DFT results

I41/amd YSi2(001) on P42/nmc ZrO2(001) by r2SCAN+rVV10 (remark: this method failed a lab check: work of separation) → work of separation W_sep 0.849 J/m^2
Nb6FeAl in Pm-3 by rev-vdW-DF2 → calculated density 7.99 g cm⁻³, energy relative to the most stable decomposition products 39 meV atom⁻¹, density of states at the Fermi energy 0.76 per eV per atom
P21/c MoO2(010) on R-3 In6WO12(0001) by r2SCAN+rVV10 → shortest interatomic distance across the interface 1.93 Å, potential step due to the interface dipole 1.49 eV
Fm-3m Cu(111) on top of Pbcn CaB2O4(101) by r2SCAN+rVV10 → shortest interatomic distance across the interface 1.98 Å, potential step due to the interface dipole 1.09 eV
P42/mnm TiO2(100) on top of F-43m BeTe(100) by r2SCAN+rVV10 → work of separation W_sep 0.824 J/m^2, shortest interatomic distance across the interface 1.50 Å, potential step due to the interface dipole -0.298 eV
Fm-3m Cu(100) contact on Pm-3m CsHgF3(100) by r2SCAN+rVV10 with HSE06 band edges (remark: this method failed a lab check: a barrier's change between two metals on one substrate) → barrier height ΦBn -0.0521 eV, barrier height ΦBp 2.38 eV
P-6m2 WC(10-11) on top of P-3m1 MgO2H2(0001) by r2SCAN+rVV10 (remark: this method failed a lab check: work of separation) → work of separation W_sep 0.782 J/m^2
Pnma NaMgF3(001) on P3221 SiO2(10-10) by r2SCAN+rVV10 with HSE06 band edges → VBO (NaMgF3 relative to SiO2) -1.26 eV, CBO (NaMgF3 relative to SiO2) 0.481 eV